DFT (PBEsol) predicts that AlGa3Sb3As in Pm has an E_f of -0.1 eV/atom.
hybrid DFT (HSE06) predicts that Al3Ga5N7Sb in P3m1 (remark: doubtful: it includes the strain energy of another functional's geometry) has an E_f of -0.7 eV/atom.
hybrid DFT (HSE06) gives Al2B3P4N in R3m an E_f of 0.0 eV/atom.
PET-OMat-S (machine-learned potential) gives In6AlN7 in R3m an E_f of -0.1 eV/atom.
hybrid DFT (HSE06) gives LuInGa2N4 in P3m1 (remark: doubtful: it includes the strain energy of another functional's geometry) an E_f of -0.5 eV/atom.
r2SCAN-L gives CuRh2Sn in P4/mmm an E_f of -0.2 eV/atom.
OFR2 predicts that GeNiSi in Pmn21 has an E_f of -0.2 eV/atom.
DFT (r2SCAN) gives CdCsCuS2 in Cmme an E_f of -0.9 eV/atom.
PBEsol+D3(BJ) gives AlAs2Ga5Sb4 in P3m1 (remark: doubtful: it includes the strain energy of another functional's geometry) an E_f of -0.1 eV/atom.
hybrid DFT (HSE06) predicts that BaF6V2 in P-31m (remark: not the ground state) has an E_f of -3.5 eV/atom.
optB88-vdW predicts that Ga2InSrZn in Imm2 has an E_f of -0.4 eV/atom.
DFT (PBEsol) predicts that Ag4Br2ClH in P2/m has an E_f of -0.2 eV/atom.
hybrid DFT (HSE06) gives BeS2Se3Zn4 in R3m an E_f of -0.9 eV/atom.
hybrid DFT (HSE06) predicts that AsBr3I2Sn4 in C2/m has an E_f of -0.5 eV/atom.
SCAN+rVV10 predicts that NiSbSn in R-3m has an E_f of -0.1 eV/atom.
DFT (PBEsol) predicts that CsF6HfTl in P312 has an E_f of -3.2 eV/atom.
DFT (r2SCAN) gives BaCu2O2 in I41/amd an E_f of -1.5 eV/atom.
TM predicts that C4Ti7V in R3m has an E_f of -0.7 eV/atom.
DFT (LDA) predicts that Hf3N4Ru in Cmmm (remark: doubtful: it relaxed to a cell whose proportions differ from the given one's by over 8%) has an E_f of -1.6 eV/atom.
SevenNet-0 (machine-learned potential) gives benitoite-type BaO9Si4 an E_f of -2.9 eV/atom.
vdW-DF3-opt1 predicts that CaCuAg in Imma (remark: doubtful: it includes the strain energy of another functional's geometry) has an E_f of -0.2 eV/atom.
vdW-DF-cx gives Ag2Cu3Ni in P-3m1 an E_f of 0.2 eV/atom.
WC gives F4FeLi in Cmmm (remark: doubtful: it includes the strain energy of another functional's geometry) an E_f of -2.4 eV/atom.
r2SCAN+SOC predicts that RuTaW in Amm2 has an E_f of -0.1 eV/atom.
rSCAN gives Mg2GaBiO6 in R3 (remark: doubtful: it includes the strain energy of another functional's geometry) an E_f of -2.1 eV/atom.
DFT (LDA) gives PbPtZr in F-43m an E_f of -0.8 eV/atom.
SevenNet-0+D3(BJ) (machine-learned potential) predicts that F2INbO4 in P1 has an E_f of -1.8 eV/atom.
DFT (LDA) gives In3Ti4 in P6/mmm an E_f of -0.1 eV/atom.
r2SCAN+rVV10 predicts that HfS2SnTe2 in P3m1 has an E_f of -0.8 eV/atom.
DFT (LDA) gives ZnZr5 in P-62m (remark: doubtful: it includes the strain energy of another functional's geometry) an E_f of 0.0 eV/atom.
DFT (PBEsol) gives AlB4N3P2 in R3m an E_f of -0.6 eV/atom.
DFT (LDA) predicts that Cl4KRbRuS2 in I-4m2 (remark: doubtful: it includes the strain energy of another functional's geometry) has an E_f of -1.0 eV/atom.